Within r2SCAN meta-GGA, the (100) surface plane of baddeleyite-type TaON (outermost layer O, subsurface Ta) is found to have a height of occupied surface states above the valence-band maximum (VBM) of 0.28 eV and an average surface stress (f_xx + f_yy)/2 (positive in tension) of 0.7 N/m.
The (112̄0) surface plane of CaAl₉ZrO₁₈B (P6₃/m, hexagonal) (outermost layer half a layer of Ca₂Zr₂B₂, subsurface O) was studied in r2SCAN meta-GGA, where its height of occupied surface states above the valence-band maximum (VBM) equals 1.44 eV, its E_CBM − E_SS (lowest unoccupied surface state) equals 0.80 eV and its average surface stress (f_xx + f_yy)/2 (positive in tension) equals 1.3 N/m.
Within r²SCAN+rVV10, the (011) surface plane of C₁₆H₁₂MnN₂O₄ (P1̄, triclinic) (outermost layer NH, subsurface H (out of CH), C, C, 2 C (out of C₂H) and H) is found to have a height of occupied surface states above the valence-band maximum (VBM) of 0.21 eV and an average surface stress (f_xx + f_yy)/2 (positive in tension) of 0.4 N/m.
Within r2SCAN meta-GGA, the (001) surface plane of CuMgSe₂O₈ (P2₁/c, monoclinic) (outermost layer O, subsurface O, Se, O and O) is found to have a height of occupied surface states above the valence-band maximum (VBM) of 0.88 eV and an average surface stress (f_xx + f_yy)/2 (positive in tension) of 0.2 N/m.